First-principles data

Task: estimate the scalar-relativistic r²SCAN result for an isolated pair of neutral Ru atoms (lowest electronic state found, the interaction energy over the bare nuclei's repulsion) (remark: not checked against measurements).
Answer: screening function at r = 1.3 Å 0.00169, screening function at r = 1.4 Å 0.000973, screening function at r = 1.5 Å 0.000500, screening function at r = 1.6 Å 0.000200, screening function at r = 1.8 Å -8.06e-05 and screening function at r = 2 Å -0.000189

Task: estimate the PBE0-D3(BJ)/SMD//B3LYP-D4 result for the aqueous-phase scission of the Si-C linkage by HF in the Si(OH)F₂-CH₃ cluster representing a low-κ SiCOH dielectric (extra explicit waters: 3, etchant: 1 M, mechanism: associative, path: alternative to the lowest found) (remark: this method missed its lab check).
Answer: Gibbs free energy barrier at 25 °C (largest rise from the reactants or any preceding minimum) 144.1 kJ mol⁻¹

Task: estimate the binary-encounter-Bethe (BEB) theory on Hartree-Fock orbitals with an ωB97M-V threshold result for gaseous SiH3(SMe) (name: (methanethiolato)silane) (remark: not checked against measurements).
Answer: peak electron-impact total ionization cross section (TICS) 10.9 Å² and electron energy E_max at peak ionization cross section 64 eV

Task: estimate the CCSD(T)//ωB97X-D3(BJ) result for the gas-phase dissociative electron attachment e⁻ + AsMe2(NCO) → AsMe(NCO)⁻ + CH3 (remark: not checked against measurements).
Answer: thermochemical reaction threshold ΔE(0 K) 1.30 eV

Q: What does PBE0-D3(BJ)//ωB97X-D3(BJ) give for the gas-phase reaction MoOCl4 + Si(OSiH3)3 → MoCl4 + Si(O)(OSiH3)3 (second reactant: a molecular model of an E′ centre, which is a threefold Si with an unpaired electron; surface modeled: silica) (remark: not checked against measurements; the pair has a much lower bound form, so the molecule may stay on the site instead)?
A: The ΔrH(298 K) is -47.9 kJ mol⁻¹.

Task: estimate the r²SCAN result for near-interfacial V_O in an amorphous Al₂O₃/In₃GaZn₂O₈ bilayer, both layers amorphous (6.6 Å into the amorphous In3GaZn2O8 from interface 2, total charge 0, reaction: the O vacancy + H2 → 2 H on its cations) (remark: one path at one site in one model; the H2 is bound to the site; an end point may not be fully relaxed; more than one step, with one saddle converged; the path dips below its start; the start differs between HSE06 and r2SCAN; only H's modes are counted; not checked against measurements).
Answer: zero-point energy of the transition state minus that of the reactant state, with hydrogen -0.133 eV, zero-point energy of the transition state minus that of the reactant state, with deuterium -0.094 eV, ZPE(transition state) − ZPE(final state) for hydrogen -0.082 eV, ZPE correction to the reverse activation energy (D) -0.058 eV, ΔE_ZPE (reaction, H) -0.051 eV and ZPE correction to the reaction energy (D) -0.036 eV

Q: What does ωB97X-D3(BJ) give for the entrance-channel complex of WCl₅(g) + Si(O)(OSiH₃)₂(g) → W(OSiCl(OSiH₃)₂)Cl₄(g) (doublet; second reactant: a molecular model of a silanone, which is an Si=O; surface modeled: silica)?
A: The tungsten–chlorine distance for the bond that the reaction cleaves is 2.49 Å, the Mayer bond order of the W–Cl bond broken in the reaction is 0.61, the W–O distance (bond formed in the reaction) is 3.80 Å, the Mayer bond order of the new W–O bond made by the reaction is 0.00, the Si–Cl distance (bond formed in the reaction) is 2.27 Å and the Mayer bond order of the new Si–Cl bond made by the reaction is 0.61.

Q: What does optB88-vdW//rev-vdW-DF2 give for CH₂C(O)CO on Cu(111) (remark: the same calculation in rev-vdW-DF2 missed its lab check)?
A: The formation energy relative to CH₄(g), H₂O(g) and H₂(g) is 5.18 eV.

Task: estimate the HSE06 result for a S substitutional on O in baddeleyite-type hafnium(IV) oxide (3-fold Hf-coordinated O site, mean distance 2.08 Å, total magnetic moment 1 μB for q = +3 and 0 μB for q = +2) (remark: it has rearranged away from the named sites; one charge is never the lowest (negative U); such values missed their lab check).
Answer: reorganisation energy λ for q = +3, starting at the q = +2 equilibrium geometry 1.16 eV, Huang-Rhys parameter for charge state +3, from the relaxed geometry of charge state +2 28, effective phonon energy at charge +3, +3/+2 configuration coordinate 36 meV, reorganisation energy λ for q = +2, starting at the q = +3 equilibrium geometry 1.49 eV, Huang-Rhys parameter for charge state +2, from the relaxed geometry of charge state +3 47 and effective phonon energy at charge +2, +3/+2 configuration coordinate 28 meV

Task: estimate the transition-state theory on r²SCAN+rVV10 result for the reaction H* + H* → H2(g) (recombinative desorption) at neighbouring atoms of two dimers in one row (Si-H and Si-H) on otherwise clean Si(001)-2×1 in which the first atom's dimer partner is one Ga atom (lateral cell area of 2.36 nm²) (remark: this method missed its lab check on barriers; a bare dimer is flat rather than buckled in some state).
Answer: log10 of the rate constant in s⁻¹ at 400 °C -2.5, log10 of the rate constant in s⁻¹ at 600 °C 1.3, log10 of the rate constant in s⁻¹ at 800 °C 3.7 and log10 of the rate constant in s⁻¹ at 1000 °C 5.4

Q: What does DD-r²SCAN + one-dimensional multiphonon theory with HSE06 coupling give for a Sb substitutional on Al in corundum (aluminum(III) oxide) (net spin moment: 1 μB for charge -1, 0 μB for charge -2) (remark: such values missed their lab check badly, and real capture can be far faster)?
A: The direct nonradiative multiphonon electron capture cross section at room temperature, initial charge state -1 is 9.4e-19 cm².

Q: What does rev-vdW-DF2 give for the reaction Mo(PhEt)2(g) + 11 CH3OH(g) → Mo(s) + 11 CO(g) + 16 CH4(g) (PhEt: ethylbenzene) (remark: this method missed its lab check, putting depositions too far uphill)?
A: The electronic energy of reaction is 1.01 eV, the reaction free energy at 200 °C with each gas at 1 bar is -10.73 eV, the reaction free energy at 300 °C with each gas at 1 bar is -12.82 eV and the reaction free energy at 400 °C with each gas at 1 bar is -14.90 eV.

Q: What does PBEsol + Boltzmann transport give for the clean, flat (0001) facet of P63/mmc-structured Al₃Ir with Al termination (terminated with the top layer 1.32 Å above the next (Al/Ir) layer, (1×1) surface cell) (remark: the same calculation in r2SCAN missed its lab check on pure metals)?
A: The 1 - p (0 for a specular surface) is 0.003, the surface-scattering contribution to the resistivity–thickness product per surface, thick-film limit is 0.20 μΩ cm nm, the complement of the specularity parameter, 1 - p, before structural relaxation (0 for specular scattering) is 0.005 and the thickness-normalized surface resistivity contribution, Δρ·t per surface, thick film, hypothetical perfectly diffuse surface is 68.47 μΩ cm nm.

Task: estimate the scalar-relativistic ωB97M-V result for an isolated neutral N–As atom pair (lowest electronic state found, relative to the separated-atom limit) (remark: not checked against measurements).
Answer: pair interaction energy at an interatomic distance of 0.4 Å 921.0 eV, pair interaction energy at an interatomic distance of 0.45 Å 655.3 eV, pair interaction energy at an interatomic distance of 0.5 Å 477.6 eV, pair interaction energy at an interatomic distance of 0.6 Å 269.8 eV, pair interaction energy at an interatomic distance of 0.7 Å 162.6 eV and pair interaction energy at an interatomic distance of 0.8 Å 99.52 eV

Q: What does r²SCAN give for vacancy-mediated migration of Si in elemental tantalum (Ta) [Im3̄m, no. 229] (substitutional on the Ta site, paired with V_Ta) (remark: this method missed its lab check on differences between solutes)?
A: The activation energy for diffusion including vacancy formation, thermal equilibrium vacancies is 3.52 eV and the activation energy of diffusion at a fixed vacancy concentration is 0.36 eV.

Task: estimate the ωB97M-V//r²SCAN+rVV10 result for O₂ on (2×1) Si₀.₅Ge₀.₅(100) with the dimer dangling bonds saturated by chlorine, one Cl per dimer atom (coverage 0.82 per nm², reacted: split into 2 × O (on Si), 1 O-O bond opened) (remark: not checked against measurements; one random arrangement of the alloy; other products may be lower).
Answer: reactive adsorption energy from the gas (negative if exothermic) -7.93 eV

Q: What does r²SCAN+rVV10 give for NH₃ on clean AlN(101̄0) (molecular adsorption, coverage 1.08 nm⁻²) (remark: not checked against measurements)?
A: The adsorption energy E_ads (negative = exothermic) is -1.94 eV.

Q: What does r²SCAN ΔSCF on r²SCAN+rVV10 geometries give for a C atom (in C2H6Si; bonded to 3 H and Si; one of 2 alike) of the adsorbed product of the step O-SiMe2(NMe2)* + H → O-SiMe2* + HNMe2 (earlier: SiMe2(NMe2)2 binds at O-H and loses NMe2 as HNMe2) on hydroxylated α-cristobalite SiO₂(101) (single silanols, 4.9 OH/nm²) (areal coverage of 0.61 per square nanometer) (remark: its lab check passed, but had no case like this; the product may have lower forms)?
A: The binding energy Eb of the carbon 1s level with respect to the vacuum level of the surface without adsorbates (calibrated to one measured line) is 290.00 eV.

Q: What does r²SCAN give for an As substitutional on Ge in GeSi₃ [P4̄m2, no. 115] (alloy with an ordered atomic arrangement) (remark: may be far off, from a poor partition)?
A: The arsenic Bader net charge at a total defect charge of +1 is -1.20 e and the arsenic Bader net charge at a total defect charge of 0 is -1.08 e.

Task: estimate the r²SCAN+rVV10 result for non-polar orthorhombic (Pbcn) Hf0.5Zr0.5O2 (clamped to the polar phase's (001) plane at 0% biaxial strain, in its own lowest orientation, one quasi-random Hf16Zr16O64 cell) (remark: not checked against measurements).
Answer: relative energy (polar Pca2_1 film = 0) 102.7 meV per formula unit

Q: What does HSE06 on r²SCAN geometries give for an In atom (bonded to 5 O; 2.06 Å from the defect) at an O vacancy (charge +2; the missing O was bonded to 1 In, 1 Ga and 1 Zn; nearest metals In at 2.1 Å, Ga at 2.3 Å, Zn at 2.4 Å, In at 3.0 Å and In at 3.4 Å) in a-InGaZnO₄ (remark: such values missed their lab check, which had only other elements; a learned potential made the glass)?
A: The ¹¹⁵In quadrupolar coupling constant C_Q is -79 MHz.

Task: estimate the CCSD(T)//PBE0-D3(BJ) result for the gas-phase reaction Hf(NEt2)(OMe)3 → HfH(OMe)3 + EtN=CHMe (remark: not checked against measurements).
Answer: ΔH_rxn at 298 K 168.8 kJ mol⁻¹

Task: estimate the ωB97X-D3(BJ) result for gaseous AlHF2 (name: difluorohydridoaluminium).
Answer: harmonic frequency 1 of 6 (lowest to highest) 263 cm⁻¹, harmonic frequency 2 of 6 (lowest to highest) 501 cm⁻¹, harmonic frequency 3 of 6 (lowest to highest) 664 cm⁻¹, harmonic frequency 4 of 6 (lowest to highest) 780 cm⁻¹, harmonic frequency 5 of 6 (lowest to highest) 926 cm⁻¹ and harmonic frequency 6 of 6 (lowest to highest) 2054 cm⁻¹

Q: What does r²SCAN-D4//ωB97X-D3(BJ) give for the Cl-loss channel forming HfBr₃⁻ in DEA to gaseous HfClBr₃ (remark: not checked against measurements)?
A: The thermochemical reaction threshold ΔE(0 K) is 4.03 eV.

Task: estimate the RPBE//PBE0-D3(BJ) result for the gas-phase reaction CH3CHNCH3 → CH3CHNCH2 + H (remark: not checked against measurements).
Answer: ΔrH(298 K) 339.1 kJ mol⁻¹

Q: What does r²SCAN give for (111) cleavage of ruthenium monosilicide (RuSi) [Pm3̄m, no. 221] (fracture surfaces ending in Ru and Si layers respectively, originally 0.84 Å apart)?
A: The tensile stress across the cleavage plane when rigidly opened by 0.15 Å is 18.8 GPa, the tensile stress across the cleavage plane when rigidly opened by 0.3 Å is 28.3 GPa, the tensile stress across the cleavage plane when rigidly opened by 0.45 Å is 31.8 GPa, the tensile stress across the cleavage plane when rigidly opened by 0.6 Å is 30.5 GPa, the tensile stress across the cleavage plane when rigidly opened by 0.8 Å is 26.9 GPa and the tensile stress across the cleavage plane when rigidly opened by 1.05 Å is 22.9 GPa.

Q: What does GGA-PBEsol give for Pt_4 on clean Ta-terminated θ-TaN(0001) (lowest-lying isomer found, unreacted with the support) (remark: the same calculation in r2SCAN+rVV10 missed its lab check)?
A: The average adatom–adatom binding energy per atom of the cluster, isolated-adatom reference (positive = attractive) is -0.01 eV, the detachment energy of one atom to an isolated adatom is 0.02 eV, the ΔE per atom relative to bulk metal is -1.31 eV and the E_2 + E_2 − EN (adsorbed clusters, N the total number of atoms) is 0.19 eV.

Task: estimate the CCSD(T)//ωB97X-D3(BJ) result for the gas-phase bond fission of BBr₂I yielding BBr₂ + I (remark: not checked against measurements).
Answer: D_0 3.33 eV

Task: estimate the r²SCAN result for an O atom (bonded to 1 In, 1 Ga and 2 Zn; 3.13 Å from the defect) at an O vacancy (charge +2; the missing O was bonded to 1 In, 1 Ga and 1 Zn; nearest metals Ga at 2.3 Å, Zn at 2.4 Å, In at 2.5 Å, Ga at 2.7 Å and Zn at 3.2 Å) in amorphous 1:3:6 indium-gallium-zinc oxide (remark: such values missed their lab check; a learned potential made the glass).
Answer: C_Q(¹⁷O) -3.55 MHz and electric field gradient asymmetry parameter 0.88

Q: What does r²SCAN give for an O atom (bonded to 3 Ga at 1.81 to 1.88 Å) in amorphous 1:3:2 indium-gallium-zinc oxide (pristine structure from quench run 3) (remark: such values missed their lab check; a learned potential made the glass)?
A: The C_Q(¹⁷O) is 4.17 MHz and the electric field gradient asymmetry parameter is 0.20.

Task: estimate the a mean-field microkinetic model on RPBE//rev-vdW-DF2 (worse than guessing on published processes) result for thermal ALD of CuAl2 on Al-terminated θ-CuAl2(001) from Cu(dmap)2, then AlH(CH3)2 (doses: 10 Pa for 2 s then 100 Pa for 10 s, with 5 s purges, dmap: 1-dimethylamino-2-propoxide) (remark: this model missed its lab check; the precursor already loosens a ligand as it lands; the model has no sink for the precursor's carbon, so any that stays limits growth; saturation is unsure, as dense layers rebuild the surface; the cycles deposit an excess of the co-reactant's metal, with solid Al2O3 favoured; the co-reactant alone keeps depositing its own metal).
Answer: net Al loading per cycle at T = 400 °C 1200 atoms/nm² and net Cu loading per cycle at T = 400 °C 0.13 atoms/nm²

Task: estimate the r²SCAN+rVV10 result for a short-circuited capacitor of tetragonal P4mm BaTiO₃(001) with TiN(001) electrodes (16 cation planes thick, ending in TiO2 below and BaO above, rock-salt TiN strained to fit the film, abrupt single-domain model, polarized toward the top interface) (remark: not checked against measurements; the electrode is strained by up to 6.1%).
Answer: εzz at the film center (relative to bulk at the same in-plane lattice) -0.6 %